chromium nitride [I4/m] | r²SCAN | DOS(E_F): 0.48 per eV per atom
CrTa4Te4 [Pbam] | r²SCAN+rVV10 | DOS(E_F): 0.19 per eV per atom
Sc5Ru4Pd [P4/mmm] | r²SCAN | DOS(E_F): 0.51 per eV per atom
TiTa6Mo5 [Cmmm] | r²SCAN | DOS(E_F): 0.91 per eV per atom